First-principles data

Formula & Symmetry & System & Functional & Remark & Result \\
\hline
CaMg$_{30}$ZnO$_{32}$ & P4/mmm, tetragonal & - & r2SCAN & - & m$_h$ (∥ ab) 3.9 m0; hole effective mass along c 13 m0 \\
Ca$_2$Sb$_3$ & Pnna, orthorhombic & Mössbauer signal from 121Sb nuclei & r²SCAN+rVV10 & - & mean isomer shift δ with respect to InSb -0.96 mm/s \\
Ba3Sr2Au4 & C2/m & - & r2SCAN & - & daylight transmittance of a 10 nm film 57 %; energy width ΔE of the hyperbolic window 0.00 eV; average interband contribution to Im(ε) in the 800–2500 nm range 27 \\
Mg$_3$Pt$_2$Zn$_2$ & C2/m, monoclinic & - & r2SCAN & - & imaginary part of the interband dielectric function at 0.5 eV 44; imaginary part of the interband dielectric function at 0.75 eV 32; imaginary part of the interband dielectric function at 1 eV 27; imaginary part of the interband dielectric function at 1.25 eV 14; imaginary part of the interband dielectric function at 1.5 eV 9.5; imaginary part of the interband dielectric function at 2 eV 5.0 \\
LaC$_2$IO$_6$ & C2/c, monoclinic & - & r2SCAN & - & EFG tensor eigenvalue V$_{zz}$ for La -12.9 ×10²¹ V/m²; EFG asymmetry parameter η at the La site 0.02; La quadrupolar coupling constant C$_Q$ (absolute value) 64.3 MHz; frequency of the uppermost La NQR line 13.8 MHz; EFG tensor eigenvalue V$_{zz}$ for C 2.68 ×10²¹ V/m²; EFG asymmetry parameter η at the C site 0.37 \\
Mg$_2$Rh$_3$Ga$_2$ & C2/m, monoclinic & - & r2SCAN & - & real part of the dielectric constant at a wavelength of 633 nm -2.4; dielectric loss factor ε″ at 633 nm wavelength 17 \\
Ti$_4$Ru$_5$Sn & P4/mmm, tetragonal & - & r2SCAN & - & closest Ti–Ru contact distance 2.65 angstrom; closest Ru–Sn contact distance 2.75 angstrom \\
LiCmTiO$_4$ & P4/nmm, tetragonal & - & r2SCAN & - & m$_h$ (∥ ab) 1.5 m0 \\
MnV$_2$O$_6$ & C2/c, monoclinic & - & r²SCAN+U & - & bulk modulus B$_0$ 54 GPa \\
KHC$_4$O$_4$Cl$_2$ & P1, triclinic & - & r2SCAN & - & E_above_hull 246 meV per atom; cohesion energy 4.88 eV atom⁻¹; D$_{calc}$ 2.11 g/cm3 \\
NiRh$_2$Te$_4$ & Fd$\bar{3}$m, cubic & - & r2SCAN & - & CIELAB lightness 77; CIE 1976 a* coordinate 3; CIE b* -1; chroma C* 3 \\
Y$_2$Au$_4$Ga$_3$Ge & P$\bar{4}$m2, tetragonal & - & r2SCAN & - & energy width ΔE of the hyperbolic window 0.00 eV; average interband contribution to Im(ε) in the 800–2500 nm range 27 \\
CaGeSeO$_6$ & P312, trigonal & - & r²SCAN shifted to the HSE06 gap & - & RI at 589 nm (polarization ⊥ c) 1.87; n$_c$(589 nm) 1.81 \\
Y$_2$AlSb & Amm2, orthorhombic & - & r²SCAN+rVV10 & - & average interband contribution to Im(ε) in the 800–2500 nm range 19 \\
Zr$_2$PdPt$_9$ & P4/mmm, tetragonal & - & r2SCAN & - & volume per atom 15.9 Å3/atom \\
Sc$_2$Ir$_2$Zn & Immm, orthorhombic & - & r2SCAN & - & CIELAB lightness 73; CIE 1976 a* coordinate 3; CIE b* 0.00; chroma C* 3 \\
La2Ag3In4Ga & P-4m2 & - & r2SCAN & - & real part of the dielectric constant at a wavelength of 633 nm -3.4; dielectric loss factor ε″ at 633 nm wavelength 17 \\
TaMnAl2 & P4mm & - & r2SCAN & - & DOS(E$_F$) 0.46 per eV per atom \\
inverse spinel NiIn$_2$S$_4$ & Imma, orthorhombic & - & HSE06 & - & computed band gap E$_g$ 1.92 eV \\
NaAcI$_4$ & C2/m, monoclinic & - & HSE06 & - & computed band gap E$_g$ 3.44 eV \\
graftonite-type Mn3(PO4)2 & P21/c & - & r²SCAN+U & - & B/G ratio 2.20; longitudinal wave velocity 5.96 km/s; transverse wave speed c$_T$ 3.17 km/s; average sound velocity 3.54 km/s; Debye temp. 460 K; minimum lattice thermal conductivity 1.3 W/(m K) \\
KGaCr$_2$O$_8$ & C2/m, monoclinic & - & r2SCAN & - & E(VB) − E(VB−1) 0.17 eV \\
La$_{10}$Y$_9$S$_{27}$ & C2/m, monoclinic & - & r2SCAN & - & avg. Bader charge (La) 1.86 e; avg. Bader charge (Y) 2.01 e; avg. Bader charge (S) -1.36 e \\
K$_3$CeHo$_2$S$_6$ & C2/m, monoclinic & - & HSE06 & 4f levels left out & computed band gap E$_g$ 2.94 eV \\